Simulation summary

transition-state theory on optB88-vdW//r²SCAN+rVV10 gives the reaction N-H* + SiH2(NEt2)2 → N-SiH2(NEt2)* + HNEt2 (SiH2(NEt2)2 = bis(diethylamino)silane) on a-Si3N4 with an areal density of 4.3 per nm² for NH2 and 4.3 per nm² for NH (2.33 nm² slab cell, gas phase at 10 Pa) (remark: r2SCAN+rVV10 missed its lab check on sticking probabilities; its edge-sharing tetrahedra may be unusually reactive; one patch of a glass that a learned potential made; the slab has a lower form) a log10 of the site-normalized net reaction rate in s⁻¹ at 150 °C, with competing channels neglected of -7.1, a log10 of the site-normalized net reaction rate in s⁻¹ at 250 °C, with competing channels neglected of -6.4, a log10 of the site-normalized net reaction rate in s⁻¹ at 350 °C, with competing channels neglected of -5.9 and a log10 of the site-normalized net reaction rate in s⁻¹ at 450 °C, with competing channels neglected of -5.5.
transition-state theory on HSE06-D3(BJ)//r²SCAN+rVV10 predicts that the reaction [C6H5N]H* + MoO2Cl2 → [C6H5N]MoO2Cl* + HCl at a full inhibitor layer of aniline (bound by aniline → C6H6N* + H*; 1.4 per nm²) on amorphous SiO2 after drying, with exposed, strained Si and a free OH coverage of 1.4 per nm² (1.45 nm² slab cell, gas phase at 10 Pa) (remark: not checked against measurements; one patch of a glass that a learned potential made; the slab has a lower form; with estimated vibrations) has a log10 of the site-normalized net reaction rate in s⁻¹ at 250 °C, with competing channels neglected of -5.8, a log10 of the site-normalized net reaction rate in s⁻¹ at 400 °C, with competing channels neglected of -4.8 and a log10 of the site-normalized net reaction rate in s⁻¹ at 550 °C, with competing channels neglected of -4.1.
transition-state theory on rev-vdW-DF2//r²SCAN+rVV10 predicts that the reaction Hf(NMe2)4 → Hf(NMe2)3* + NMe2* (Hf(NMe2)4 = tetrakis(dimethylamido)hafnium) at a full inhibitor layer of N,N-dimethylaniline (bound by PhNMe2 → C8H10N* + ½ H2; 2.0 per nm²) on bare W(110) (1.48 nm² cell, gas at 10 Pa) (remark: not checked against measurements; from a constrained structure, not a true saddle; the final products' energy is unknown; with estimated vibrations) has a log10 of the site-normalized net reaction rate in s⁻¹ at 150 °C, with competing channels neglected of -33.7, a log10 of the site-normalized net reaction rate in s⁻¹ at 250 °C, with competing channels neglected of -28.6 and a log10 of the site-normalized net reaction rate in s⁻¹ at 350 °C, with competing channels neglected of -25.1.
transition-state theory on rev-vdW-DF2//r²SCAN+rVV10 predicts that the reaction [C4H9O3P]H* + HfCl4 → [C4H9O3P]HfCl3* + HCl at a full inhibitor layer of butylphosphonic acid (bound by BuPO3H2 + OH* → PC4H10O3* + H2O; 5.4 per nm²) on amorphous Al2O3 film surface with an areal OH density of 7.2/nm² (1.11 nm² slab cell, gas phase at 10 Pa) (remark: not checked against measurements; a product has no bond to the surface, and might desorb; from a constrained structure, not a true saddle; one patch of a glass that a learned potential made; other bonds change too; the reference layer relaxed to a lower form; the slab has a lower form; the top may be a constrained point on the way into the layer; with estimated vibrations) has a log10 of the site-normalized net reaction rate in s⁻¹ at 150 °C, with competing channels neglected of -6.4, a log10 of the site-normalized net reaction rate in s⁻¹ at 250 °C, with competing channels neglected of -5.2 and a log10 of the site-normalized net reaction rate in s⁻¹ at 350 °C, with competing channels neglected of -4.3.
transition-state theory on r²SCAN+rVV10 gives the reaction Mo(cht)(CO)3 → Mo(cht)(CO)2* + CO* (Mo(cht)(CO)3 = tricarbonyl(cycloheptatriene)molybdenum) at a full inhibitor layer of acetylacetone (enol) (bound by Hacac → C5H7O2* + ½ H2; 3.3 per nm²) on clean molybdenum (110) surface (1.54 nm² slab cell, gas phase at 10 Pa) (remark: not checked against measurements; from a constrained structure, not a true saddle; the final products' energy is unknown; with estimated vibrations) a log10 of the site-normalized net reaction rate in s⁻¹ at 150 °C, with competing channels neglected of -40.6, a log10 of the site-normalized net reaction rate in s⁻¹ at 250 °C, with competing channels neglected of -33.7 and a log10 of the site-normalized net reaction rate in s⁻¹ at 350 °C, with competing channels neglected of -29.0.
transition-state theory on rev-vdW-DF2//r²SCAN+rVV10 gives the reaction O-H* + Ru(acac)2(CO)2 → O-Ru(acac)(CO)2* + Hacac (Ru(acac)2(CO)2 = bis(acetylacetonato)dicarbonylruthenium) on Cu2O(100) with bridging OH at an areal density of 5.6/nm², standing in for copper's native oxide (1.43 nm² slab cell, gas phase at 10 Pa) (remark: this method missed its lab check on sticking probabilities; a higher saddle may lie on the way; an unconfirmed saddle; from a constrained structure, not a true saddle) a log10 of the site-normalized net reaction rate in s⁻¹ at 150 °C, with competing channels neglected of -8.9, a log10 of the site-normalized net reaction rate in s⁻¹ at 250 °C, with competing channels neglected of -8.0, a log10 of the site-normalized net reaction rate in s⁻¹ at 350 °C, with competing channels neglected of -7.3 and a log10 of the site-normalized net reaction rate in s⁻¹ at 450 °C, with competing channels neglected of -6.8.
transition-state theory on r²SCAN+rVV10 gives the reaction Ru(tmm)(CO)3 → Ru(tmm)(CO)2* + CO (Ru(tmm)(CO)3 = tricarbonyl(trimethylenemethane)ruthenium) at a full inhibitor layer of 3-hexyne (bound by hexyne + H* → C6H11*; 2.5 per nm²) on amorphous HfO2 film surface with an areal OH density of 6.7/nm² (1.19 nm² slab cell, gas phase at 10 Pa) (remark: not checked against measurements; a higher saddle may lie on the way; from a constrained structure, not a true saddle; one patch of a glass that a learned potential made; the separated products may be too high; with estimated vibrations) a log10 of the site-normalized net reaction rate in s⁻¹ at 150 °C, with competing channels neglected of -36.5, a log10 of the site-normalized net reaction rate in s⁻¹ at 250 °C, with competing channels neglected of -29.6 and a log10 of the site-normalized net reaction rate in s⁻¹ at 350 °C, with competing channels neglected of -24.9.
transition-state theory on rev-vdW-DF2//r²SCAN+rVV10 predicts that the reaction HfCp(NMe2)3 → C11H22HfN3* + H* (by C-H scission; HfCp(NMe2)3 = (cyclopentadienyl)tris(dimethylamido)hafnium) at a full inhibitor layer of methanesulfonic acid (bound by MeSO3H → CH3SO3* + ½ H2; 5.7 per nm²), less one molecule per cell, on clean ruthenium (0001) surface (1.57 nm² slab cell, gas phase at 10 Pa) (remark: not checked against measurements; a product has no bond to the surface, and might desorb; assumes that the H is carried off; the inhibitors move aside, over an unknown barrier; with estimated vibrations) has a log10 of the site-normalized net reaction rate in s⁻¹ at 150 °C, with competing channels neglected of -13.5, a log10 of the site-normalized net reaction rate in s⁻¹ at 250 °C, with competing channels neglected of -12.3 and a log10 of the site-normalized net reaction rate in s⁻¹ at 350 °C, with competing channels neglected of -11.4.